the gas-phase ligand exchange Ir(acac)(cod) + SiH(CH3)3 → IrH(cod) + Si(CH3)3(OC(CH3)(CHC(CH3)(O))), acac: acetylacetonate, cod: 1,5-cyclooctadiene
functional: transition-state theory with Eckart tunneling on ωB97M-V//ωB97X-D3(BJ)
remark: not checked against measurements; one step's saddle wasn't found in DFT
base-10 logarithm of the limiting high-pressure rate constant k∞ in cm³ molecule⁻¹ s⁻¹ at 100 °C: -28.9
base-10 logarithm of the limiting high-pressure rate constant k∞ in cm³ molecule⁻¹ s⁻¹ at 200 °C: -26.2
base-10 logarithm of the limiting high-pressure rate constant k∞ in cm³ molecule⁻¹ s⁻¹ at 300 °C: -24.4
base-10 logarithm of the limiting high-pressure rate constant k∞ in cm³ molecule⁻¹ s⁻¹ at 400 °C: -23.1

gas-phase reaction SiHCl2I + HI → SiHClI2 + HCl
functional: transition-state theory with Eckart tunneling on CCSD(T)//ωB97X-D3(BJ)
remark: the same calculation in ωB97M-V missed its lab check on rates; its basis overbinds saddles with such heavy atoms, so the barrier is probably too low
base-10 logarithm of the limiting high-pressure rate constant k∞ in cm³ molecule⁻¹ s⁻¹ at 100 °C: -37.3
base-10 logarithm of the limiting high-pressure rate constant k∞ in cm³ molecule⁻¹ s⁻¹ at 200 °C: -32.2
base-10 logarithm of the limiting high-pressure rate constant k∞ in cm³ molecule⁻¹ s⁻¹ at 300 °C: -28.9
base-10 logarithm of the limiting high-pressure rate constant k∞ in cm³ molecule⁻¹ s⁻¹ at 400 °C: -26.6

gas-phase reaction Hf(MeCp)2(CH3)2 + cyclo[NHSiH2NHSiH2] → Hf(NHSiH2NHSiH2CH3)(MeCp)2(CH3), second reactant: a molecular model of a silazane ring of two Si; surface modeled: silicon nitride
functional: transition-state theory with Eckart tunneling on PW6B95-D3(BJ)//ωB97X-D3(BJ)
remark: not checked against measurements; a structure keeps a stray imaginary mode
base-10 logarithm of the limiting high-pressure rate constant k∞ in cm³ molecule⁻¹ s⁻¹ at 100 °C: -22.3
base-10 logarithm of the limiting high-pressure rate constant k∞ in cm³ molecule⁻¹ s⁻¹ at 200 °C: -21.3
base-10 logarithm of the limiting high-pressure rate constant k∞ in cm³ molecule⁻¹ s⁻¹ at 300 °C: -20.6
base-10 logarithm of the limiting high-pressure rate constant k∞ in cm³ molecule⁻¹ s⁻¹ at 400 °C: -20.1

the gas-phase ligand exchange MoH(O)2Cl + SiH4 → MoH2(O)2 + SiH3Cl
functional: transition-state theory with Eckart tunneling on ωB97M-V//ωB97X-D3(BJ)
remark: not checked against measurements
base-10 logarithm of the limiting high-pressure rate constant k∞ in cm³ molecule⁻¹ s⁻¹ at 100 °C: -25.6
base-10 logarithm of the limiting high-pressure rate constant k∞ in cm³ molecule⁻¹ s⁻¹ at 200 °C: -23.0
base-10 logarithm of the limiting high-pressure rate constant k∞ in cm³ molecule⁻¹ s⁻¹ at 300 °C: -21.3
base-10 logarithm of the limiting high-pressure rate constant k∞ in cm³ molecule⁻¹ s⁻¹ at 400 °C: -20.0

the gas-phase ligand exchange RhCl(PF3)2 + SiH(CH3)3 → RhH(PF3)2 + SiCl(CH3)3
functional: transition-state theory with Eckart tunneling on PW6B95-D3(BJ)//ωB97X-D3(BJ)
remark: not checked against measurements; one step's saddle wasn't found in DFT; overstated, as the saddle lies below the reactants
base-10 logarithm of the limiting high-pressure rate constant k∞ in cm³ molecule⁻¹ s⁻¹ at 100 °C: -9.5
base-10 logarithm of the limiting high-pressure rate constant k∞ in cm³ molecule⁻¹ s⁻¹ at 200 °C: -9.7
base-10 logarithm of the limiting high-pressure rate constant k∞ in cm³ molecule⁻¹ s⁻¹ at 300 °C: -10.4
base-10 logarithm of the limiting high-pressure rate constant k∞ in cm³ molecule⁻¹ s⁻¹ at 400 °C: -11.1

the gas-phase reaction Hf(CH3CH(CH3)O)4 + SiH3NHSiH3 → Hf(CH3CH(CH3)O)3(N(SiH3)2) + CH3CH(CH3)OH, second reactant: a molecular model of an imide bridge; surface modeled: silicon nitride
functional: transition-state theory with Eckart tunneling on ωB97M-V//ωB97X-D3(BJ)
remark: not checked against measurements; overstated, as the saddle lies below the reactants
base-10 logarithm of the limiting high-pressure rate constant k∞ in cm³ molecule⁻¹ s⁻¹ at 100 °C: -17.9
base-10 logarithm of the limiting high-pressure rate constant k∞ in cm³ molecule⁻¹ s⁻¹ at 200 °C: -17.9
base-10 logarithm of the limiting high-pressure rate constant k∞ in cm³ molecule⁻¹ s⁻¹ at 300 °C: -17.8
base-10 logarithm of the limiting high-pressure rate constant k∞ in cm³ molecule⁻¹ s⁻¹ at 400 °C: -17.7

oxidative addition reaction IrH(PF3)3 + CH3CH2I → IrH(C2H5)I(PF3)3 in the gas phase
functional: transition-state theory with Eckart tunneling on ωB97M-V//ωB97X-D3(BJ)
remark: this method missed its lab check on rates; may be far slower at low pressure; backside and radical paths weren't searched
base-10 logarithm of the limiting high-pressure rate constant k∞ in cm³ molecule⁻¹ s⁻¹ at 100 °C: -26.1
base-10 logarithm of the limiting high-pressure rate constant k∞ in cm³ molecule⁻¹ s⁻¹ at 200 °C: -24.1
base-10 logarithm of the limiting high-pressure rate constant k∞ in cm³ molecule⁻¹ s⁻¹ at 300 °C: -22.7
base-10 logarithm of the limiting high-pressure rate constant k∞ in cm³ molecule⁻¹ s⁻¹ at 400 °C: -21.7

VOCl3 + SiH3N(CH3)2 → VO(N(CH3)2)Cl2 + SiH3Cl (ligand exchange, gas phase)
functional: transition-state theory with Eckart tunneling on r²SCAN-D4//ωB97X-D3(BJ)
remark: not checked against measurements
base-10 logarithm of the limiting high-pressure rate constant k∞ in cm³ molecule⁻¹ s⁻¹ at 100 °C: -19.7
base-10 logarithm of the limiting high-pressure rate constant k∞ in cm³ molecule⁻¹ s⁻¹ at 200 °C: -18.9
base-10 logarithm of the limiting high-pressure rate constant k∞ in cm³ molecule⁻¹ s⁻¹ at 300 °C: -18.4
base-10 logarithm of the limiting high-pressure rate constant k∞ in cm³ molecule⁻¹ s⁻¹ at 400 °C: -18.0

the gas-phase protolysis WH2Cp2 + CH3C(O)OH → WH2(CH3C(O)O)Cp + CpH
functional: transition-state theory with Eckart tunneling on ωB97M-V//ωB97X-D3(BJ)
remark: this method missed its lab check on rates
base-10 logarithm of the limiting high-pressure rate constant k∞ in cm³ molecule⁻¹ s⁻¹ at 100 °C: -35.8
base-10 logarithm of the limiting high-pressure rate constant k∞ in cm³ molecule⁻¹ s⁻¹ at 200 °C: -31.4
base-10 logarithm of the limiting high-pressure rate constant k∞ in cm³ molecule⁻¹ s⁻¹ at 300 °C: -28.5
base-10 logarithm of the limiting high-pressure rate constant k∞ in cm³ molecule⁻¹ s⁻¹ at 400 °C: -26.5

bimolecular gas-phase abstraction step NH2 + Sn(CH3)4 → NH3 + Sn(CH2)(CH3)3
functional: transition-state theory with Eckart tunneling on r²SCAN-D4//ωB97X-D3(BJ)
base-10 logarithm of the limiting high-pressure rate constant k∞ in cm³ molecule⁻¹ s⁻¹ at 100 °C: -13.8
base-10 logarithm of the limiting high-pressure rate constant k∞ in cm³ molecule⁻¹ s⁻¹ at 200 °C: -13.5
base-10 logarithm of the limiting high-pressure rate constant k∞ in cm³ molecule⁻¹ s⁻¹ at 300 °C: -13.3
base-10 logarithm of the limiting high-pressure rate constant k∞ in cm³ molecule⁻¹ s⁻¹ at 400 °C: -13.1

gas-phase reaction of IrF6 with (CH3)2NNH2 to form Ir(CH3N(CH3)NH)F5 by proton transfer and HF elimination
functional: transition-state theory with Eckart tunneling on ωB97M-V//ωB97X-D3(BJ)
remark: this method missed its lab check on rates; in ωB97M-V at 300 °C it's limited by collisions, so only an upper bound; needs a change of spin, so may be far slower; overstated, as the saddle lies below the reactants; strong spin-orbit coupling is left out
lg(k/cm³ molecule⁻¹ s⁻¹) for reaction on the quartet spin surface at 100 °C and p → ∞: -9.5
lg(k/cm³ molecule⁻¹ s⁻¹) for reaction on the quartet spin surface at 200 °C and p → ∞: -9.5
lg(k/cm³ molecule⁻¹ s⁻¹) for reaction on the quartet spin surface at 300 °C and p → ∞: -9.4
lg(k/cm³ molecule⁻¹ s⁻¹) for reaction on the quartet spin surface at 400 °C and p → ∞: -9.4

the gas-phase abstraction Sc(acac)3 + OH → Sc(CH3C(O)CHC(CH2)O)(acac)2 + H2O, acac: acetylacetonate
functional: transition-state theory with Eckart tunneling on PW6B95-D3(BJ)//ωB97X-D3(BJ)
remark: not checked against measurements; overstated, as the saddle lies below the reactants
base-10 logarithm of the limiting high-pressure rate constant k∞ in cm³ molecule⁻¹ s⁻¹ at 100 °C: -10.9
base-10 logarithm of the limiting high-pressure rate constant k∞ in cm³ molecule⁻¹ s⁻¹ at 200 °C: -11.4
base-10 logarithm of the limiting high-pressure rate constant k∞ in cm³ molecule⁻¹ s⁻¹ at 300 °C: -11.6
base-10 logarithm of the limiting high-pressure rate constant k∞ in cm³ molecule⁻¹ s⁻¹ at 400 °C: -11.8

oxidative addition reaction RuCl2(CO)2 + CH3OH → RuH(CH3O)Cl2(CO)2 in the gas phase
functional: transition-state theory with Eckart tunneling on r²SCAN-D4//ωB97X-D3(BJ)
remark: the same calculation in ωB97M-V missed its lab check on rates; may be far slower at low pressure; the pair may be trapped as a complex
base-10 logarithm of the limiting high-pressure rate constant k∞ in cm³ molecule⁻¹ s⁻¹ at 100 °C: -29.4
base-10 logarithm of the limiting high-pressure rate constant k∞ in cm³ molecule⁻¹ s⁻¹ at 200 °C: -26.3
base-10 logarithm of the limiting high-pressure rate constant k∞ in cm³ molecule⁻¹ s⁻¹ at 300 °C: -24.1
base-10 logarithm of the limiting high-pressure rate constant k∞ in cm³ molecule⁻¹ s⁻¹ at 400 °C: -22.6

the gas-phase protolysis IrCl(CO)3 + HI → IrI(CO)3 + HCl
functional: transition-state theory with Eckart tunneling on PBE0-D3(BJ)//ωB97X-D3(BJ)
remark: the same calculation in ωB97M-V missed its lab check on rates
base-10 logarithm of the limiting high-pressure rate constant k∞ in cm³ molecule⁻¹ s⁻¹ at 100 °C: -14.6
base-10 logarithm of the limiting high-pressure rate constant k∞ in cm³ molecule⁻¹ s⁻¹ at 200 °C: -14.3
base-10 logarithm of the limiting high-pressure rate constant k∞ in cm³ molecule⁻¹ s⁻¹ at 300 °C: -14.2
base-10 logarithm of the limiting high-pressure rate constant k∞ in cm³ molecule⁻¹ s⁻¹ at 400 °C: -14.0

the gas-phase protolysis Ru(acac)2(CO)2 + H2O2 → Ru(acac)(OOH)(CO)2 + Hacac, Hacac: acetylacetone (enol), acac: acetylacetonate
functional: transition-state theory with Eckart tunneling on r²SCAN-D4//ωB97X-D3(BJ)
remark: the same calculation in ωB97M-V missed its lab check on rates; part of the path wasn't followed, so the barrier may be higher
base-10 logarithm of the limiting high-pressure rate constant k∞ in cm³ molecule⁻¹ s⁻¹ at 100 °C: -18.6
base-10 logarithm of the limiting high-pressure rate constant k∞ in cm³ molecule⁻¹ s⁻¹ at 200 °C: -16.5
base-10 logarithm of the limiting high-pressure rate constant k∞ in cm³ molecule⁻¹ s⁻¹ at 300 °C: -15.7
base-10 logarithm of the limiting high-pressure rate constant k∞ in cm³ molecule⁻¹ s⁻¹ at 400 °C: -15.4

gas-phase ligand exchange between MoF6 and In(CH3)3 to form Mo(CH3)F5 and In(CH3)2F
functional: transition-state theory with Eckart tunneling on r²SCAN-D4//ωB97X-D3(BJ) (ωB97X-V for some structures)
remark: not checked against measurements; the pair may be trapped as a complex
base-10 logarithm of the limiting high-pressure rate constant k∞ in cm³ molecule⁻¹ s⁻¹ at 100 °C: -18.3
base-10 logarithm of the limiting high-pressure rate constant k∞ in cm³ molecule⁻¹ s⁻¹ at 200 °C: -17.7
base-10 logarithm of the limiting high-pressure rate constant k∞ in cm³ molecule⁻¹ s⁻¹ at 300 °C: -17.3
base-10 logarithm of the limiting high-pressure rate constant k∞ in cm³ molecule⁻¹ s⁻¹ at 400 °C: -16.9